## Mn₂FeCl₆ (space group P3̄1m, trigonal)
r2SCAN+U results
heat of formation: -1.5 eV atom⁻¹

## Na₂MnCl₄ (space group Pbam, orthorhombic), double counting: following, kelvin: 600
PBEsol+DMFT at 600 K, paramagnetic results
paramagnetic bandgap E_g calculated with DMFT: 5.2 eV
maximum persistent local magnetic moment along one axis in the paramagnetic state (DMFT): 4.9 μ_B
largest DMFT instantaneous on-site magnetic moment (z component): 4.88 μ_B

## Li₄CaP₂ (space group R3̄m, rhombohedral)
HSE06 results
calculated minimum direct band gap: 2.80 eV

## Li₄CaEuSi₂ (space group R3̄m, rhombohedral)
r2SCAN+rVV10 results
heat of formation: -0.4 eV atom⁻¹

## Zr₃W₂Ir₃ (space group P6₃/mcm, hexagonal)
PBE results
heat of formation: -0.5 eV atom⁻¹

## GdAu₂ (space group I4/mmm, tetragonal)
r2SCAN results
maximum on-site magnetic moment: 7.09 μ_B
saturation magnetisation μ_0M_s: 0.00 T
magnitude of the spin polarisation of the Fermi-level density of states: 0.0 %
energy gain of the FM state over the most stable alternative spin configuration: -8 meV per magnetic atom

## ordered W₀.₅Mo₀.₅O₃ (space group P2₁, monoclinic)
r2SCAN+U results
ρ: 5.77 g/cm³
energy above the convex hull of competing phases: 9 meV per atom

## HfFe₂P (space group I4/mmm, tetragonal)
r2SCAN results
maximum on-site magnetic moment: 1.28 μ_B
saturation magnetisation μ_0M_s: 0.00 T
magnitude of the spin polarisation of the Fermi-level density of states: 0.0 %
energy gain of the FM state over the most stable alternative spin configuration: -75 meV per magnetic atom

## barium copper sulfur fluoride (BaCuSF) (space group Cmcm, orthorhombic)
r2SCAN results
heat of formation: -2.3 eV atom⁻¹

## CuIrTe₂ (space group P3m1, trigonal)
r2SCAN+D4 results
average volume per atom: 23 Å³ per atom

## Lu2HfO4S (space group Cmc21)
r2SCAN results
energy above the convex hull of competing phases: 34 meV per atom

## CsVI₃ (space group P6₃/mmc, hexagonal)
HSE06+D3 results
net spin moment: 0.0 Bohr magnetons per atom